DFT results

Si(111), with one H on each top Si atom, etch step H2O2(g) → H2O (near the surface, with no covalent bond to it) + O (on its neighbour Si and the site's own Si), with the surface's Si-Si (the named bond) parted (the first reaction of H2O2 near the Si-Si back bond of (*Si)2Si(OH)2; once the site has reacted with 1 H2O), 1.15 nm² cell / HSE06-D3(BJ)//r2SCAN+rVV10 (remark: not checked against measurements) / energy of adsorption before the reaction step (negative if bound): -0.50 eV / E(product) − E(separated reactants): -5.37 eV
Pca2_1 Hf₀.₅Zr₀.₅O₂:(Y,Ge) with 12.5% Y and 6.25% Ge on the cation sublattice and 3.12% charge-compensating V_O on the O sublattice, stress-free, Hf₁₃Zr₁₃Y₄Ge₂O₆₂ SQS supercell, one configuration / HSE06 (remark: not checked against measurements) / Hill-averaged bulk modulus: 181 GPa / isotropic aggregate shear modulus, (GV + GR)/2: 86 GPa
amorphous InGaZnO4 with 6.9 OH per nm², adsorbed product of the step O-AlMe2* + H2O → O-AlMe(OH)* + CH4 (earlier: AlMe3 monomer binds at O-H and loses Me as CH4), coverage 0.86 per nm² / r2SCAN on r2SCAN+rVV10 geometries (remark: one small patch, and a learned potential made the glass; the surface is metastable, as it has a lower form; the product may have lower forms) / vacuum-level shift upon adsorption (vs. the adsorbate-free surface): 0.46 eV
β-Si3N4 (P63/m), C on N's site next to a vacancy of N, in its lowest form at each charge / DD-r2SCAN (remark: the supercell may bias an open shell's anisotropy; not checked against measurements) / rate of change of the formation energy with equibiaxial tensile strain in (001), charge -1, Fermi level at the top of the valence band: 7 meV/% / rate of change of the formation energy with uniaxial-stress tensile strain along [100], q = -1, Fermi energy at the valence band edge, lowest value over orientations: -123 meV/% / upper limit over orientations of the formation energy vs. tensile strain slope, uniaxial stress along [100], charge -1, Fermi energy at the valence band edge: 114 meV/%
the gas-phase ion-pair formation e⁻ + InMe2(nPr) → InMe2⁻ + nPr⁺ (rearranged) + e⁻ / PBE0-D3(BJ)//ωB97X-D3(BJ) (remark: not checked against measurements) / thermochemical threshold at 0 K: 8.44 eV
hydroxylated α-Al₂O₃(0001) with a bridging OH density of 15.3 nm⁻², band of the bend of OH bonded to two Al (mixed with the bend of OH bonded to two Al and Hf; the 3rd highest in wavenumber of 4 such; 5 modes per cell) at the reacting site after the step O-H* + O-HfCl3* → (O)2HfCl2* + HCl (earlier: HfCl4 binds at O-H and loses Cl as HCl), cell area 1.4 nm² / r2SCAN+rVV10 (remark: not checked against measurements; the product may have lower forms; less sure, as it couples to atoms that were held) / IR band intensity per simulation cell (electric field along the surface normal): 44 km/mol
monoclinic HfO₂(010) slab contacted on both sides by TiN(001), with a surplus of 3.7 O atoms nm⁻², added F atom (bonded to 2 Hf at 2.20 to 2.32 Å and 1 Ti at 2.21 Å; 2.0 Å into the monoclinic HfO2(010) from the electrode's outer plane) at F on O's site (2.0 Å into the monoclinic HfO2(010) from the electrode's outer plane) in a stack / r2SCAN ΔSCF (remark: atoms' shifts narrowly missed their lab check; one small model of the interface; the oxide's binding energies are probably too high) / EB(F 1s) relative to EF, calibrated to one measured peak: 686.28 eV
bare CoSi2(111), ending in a Si-Co-Si trilayer, F atom (bonded to Si of the surface; one of 2 alike) of reacted F2 (split into 2 × F (on Si)), coverage 0.91 per nm² / RPBE ΔSCF on r2SCAN+rVV10 geometries (remark: not checked against measurements; other products may be lower) / F 1s binding energy plus the adsorbate-free surface's work function, minus the same level's binding energy for F bonded to F in gas-phase F₂: -6.85 eV
a free-standing (111) film of 8 cation layers cut from polar orthorhombic (Pca21) ZrO2, polar axis c, with 4 H2O taken up on each face per 46 Å² cell / r2SCAN+rVV10 (remark: not checked against measurements) / ⟨d_bond⟩ in cation layer 7 from the P+ face: 2.139 angstrom / ⟨d_bond⟩ in cation layer 8 from the P+ face: 2.144 angstrom
gaseous Zr(SiMe3)Cl3⁻, doublet, anion of: trichloro(trimethylsilyl)zirconium / ωB97X-D3(BJ) / lowest integrated spin density on a single Cl atom (Hirshfeld partitioning): 0.03 / highest Hirshfeld atomic spin density on any Cl atom: 0.06
zinc blende AlAs (F4̄3m), point defect Au_Al / DD-RSH-CAM / nearest-neighbor Au-As distance (charge state +1): 2.49 angstrom / Au off-site displacement, q = +1: 0.12 angstrom / nearest-neighbor Au-As distance (charge state -1): 2.50 angstrom / Au off-site displacement, q = -1: 0.09 angstrom / nearest-neighbor Au-As distance (charge state -2): 2.48 angstrom / Au off-site displacement, q = -2: 0.15 angstrom
adsorbed NH₃ on CH₃-terminated amorphous SiO₂, with 4.1 CH₃ per nm² bonded to surface Si, molecular adsorption, coverage 0.69 nm⁻² / RPBE-D3//r2SCAN+rVV10 (remark: not checked against measurements; one small patch, and a learned potential made the glass) / adsorption energy (negative if bound): -0.37 eV
4H-SiC, point defect Tc_Si, at the h site of Si, total magnetic moment 1 μ_B for q = 0 and 0 μ_B for q = -1 / DD-r2SCAN / ΔQ in the one-dimensional configuration coordinate diagram (0/-1): 0.62 amu^½ Å / largest atomic displacement between the 0 and -1 charge states: 0.06 angstrom
clean (100)-oriented TiN surface, reaction [C4H9N]H* + Ru(EtCp)2 → [C4H9N]Ru(EtCp)* + EtCpH (Ru(EtCp)2 = bis(ethylcyclopentadienyl)ruthenium) at a full inhibitor layer of butylamine (bound by BuNH2 → C4H10N* + ½ H2; 5.6 per nm²), 1.78 nm² surface unit cell, gas-phase pressure of 10 Pa / transition-state theory on rev-vdW-DF2//r2SCAN+rVV10 (remark: not checked against measurements; a structure isn't fully relaxed; from a constrained structure, not a true saddle; its electronic state is in doubt; the final products' energy is unknown; with estimated vibrations) / log₁₀ of the net reaction rate per surface site (s⁻¹) at 150 °C, side reactions ignored: -84.8 / log₁₀ of the net reaction rate per surface site (s⁻¹) at 250 °C, side reactions ignored: -68.8 / log₁₀ of the net reaction rate per surface site (s⁻¹) at 350 °C, side reactions ignored: -57.8
amorphous indium gallium zinc oxide with an atomic ratio of In:Ga:Zn = 1:3:6, O atom (bonded to 1 Ga and 3 Zn; 2.76 Å from the defect) at an O vacancy (charge +2; the missing O was bonded to 2 Ga and 2 Zn; nearest metals Zn at 2.4 Å, Ga at 2.4 Å, Zn at 2.5 Å, Ga at 3.0 Å and Zn at 3.1 Å) / r2SCAN (remark: not checked against measurements; a learned potential made the glass; without the cell's charged background, about 0.2 eV higher per unit of positive charge; with the core hole its sign may differ) / initial-state O 1s core-level binding energy shift relative to the O average in the defect-free film: -0.18 eV / change in the atom's initial-state O 1s binding energy on introducing the defect: 0.30 eV
reaction Ru(chd)(CO)3* → Ru(cyclo[CH2CHCHCHCHCH])(CO)3* + H* on Ru(0001) precovered with 1.3 chd per nm², 1.59 nm² cell, chd: 1,3-cyclohexadiene / harmonic transition-state theory on RPBE//rev-vdW-DF2 (remark: the search may have missed a lower arrangement of the layer; may be too fast, as any rise to the separated fragments isn't counted) / base-10 logarithm of the forward reaction rate constant in s⁻¹ at 200 °C: 6.6 / base-10 logarithm of the forward reaction rate constant in s⁻¹ at 300 °C: 8.0 / base-10 logarithm of the forward reaction rate constant in s⁻¹ at 400 °C: 9.0 / log10(reaction probability per collision from the gas) at 300 °C, site blocking by the layer ignored: -5.5
neutral complex [Ti(H₂NSO₃)(OH)₃(H₂O)₂] in water, octahedral, singlet, ligand bound by 1 amide N; ligand, in any protonation state: sulfamate / B3LYP-D4/C-PCM with 12 explicit outer waters / mean bond length from Ti to the ligand's amide N: 2.375 Å / mean Ti–OH bond distance: 1.835 angstrom / mean Ti–O(H2O) bond length: 2.138 angstrom / total number of HBs donated to the outer solvating waters: 6 / total number of HBs accepted from the outer solvating waters: 4
TiIrGe (Pnma), r2SCAN-optimized geometry with lattice parameters b < a < c / PBEsol / G/A (ballistic) across (111): 0.416 ×10¹⁵ S/m²
individual Ir adatom on a one-atom-thick Ru overlayer lattice-matched to its Ir(111) substrate / r2SCAN+rVV10 (remark: the added element's arrangement is assumed) / adatom–Ru bond length (shortest) at the lowest-barrier diffusion transition state: 2.35 angstrom / elevation above the unadsorbed surface's outermost atom at the activated state of the easiest hop: 1.82 angstrom / Bader partial charge at the lowest-barrier hop's transition state: -0.32 e / magnitude of the adatom's Hirshfeld magnetic moment (spin only) at the easiest hop's transition state: 0.92 μ_B
ScRhSi (Pnma), r2SCAN-optimized geometry with lattice parameters b < a < c / LAK + Boltzmann transport with a constant mean free path (remark: not checked against measurements) / transverse orbital magnetoresistance Δρ/ρ at Bλ = 100 T nm (averaged over three axes): 0.50 % / transverse orbital magnetoresistance Δρ/ρ at Bλ = 1000 T nm (averaged over three axes): 23 % / ordinary (orbital) longitudinal magnetoresistance averaged over three axes at a field–mean-free-path product of 100 T nm: 0.19 % / ordinary (orbital) longitudinal magnetoresistance averaged over three axes at a field–mean-free-path product of 1000 T nm: 7.6 %
a free-standing (011) film of 8 cation layers cut from polar orthorhombic (Pca21) Hf0.5Zr0.5O2, polar axis c, Hf and Zr in alternate planes, with 1 × (O replaced by 2 Cl) on each face per 37 Å² cell, faces named by its polarization as cut / one-shot HSE06 on r2SCAN+rVV10 orbitals and geometries (remark: not checked against measurements; the film left that phase as it relaxed, and what it became depends on the search) / area-normalized excess energy ΔE/2A (average of both faces, relative to the crystal and free HCl and H₂O at 0 K): 0.632 J/m2 / energy above the monoclinic bulk (space group P21/c), with HCl and H₂O referenced to the free molecules at 0 K: 250.9 meV per cation
Y₃Zn₁₁ (Immm), r2SCAN-relaxed structure, a < b < c / PBEsol / G/A (ballistic) across (001): 0.421 ×10¹⁵ S/m² / G/A (ballistic) across (100): 0.582 ×10¹⁵ S/m² / G/A (ballistic) across (010): 0.389 ×10¹⁵ S/m² / G/A (ballistic) across (110): 0.558 ×10¹⁵ S/m² / G/A (ballistic) across (101): 0.572 ×10¹⁵ S/m² / G/A (ballistic) across (011): 0.416 ×10¹⁵ S/m²
HCl adsorbed on the Si-terminated TiSi(210) surface (b < c < a) / rev-vdW-DF2 / adsorption zero-point energy difference, adsorbed minus free state: 0.04 eV / net atoms-in-molecules (AIM) charge of the adsorbate: -0.03 e / ΔΦ_ads at an area of 0.97 nm² per adsorbate: -0.43 eV / highest harmonic wavenumber of the adsorbate: 2687 cm-1
pristine monoclinic HfO₂(1̄11), etch step *HfBr + HBr(g) → *HfBr-Br + H (on 1 O) (HBr splitting its H-Br bond; once the site has reacted with 1 HBr), 1.31 nm² surface cell / RPBE//r2SCAN+rVV10 (remark: not checked against measurements; the product isn't quite the equation's; the saddle may be that of another motion) / ETS − E_intermediate for the reverse step: 0.55 eV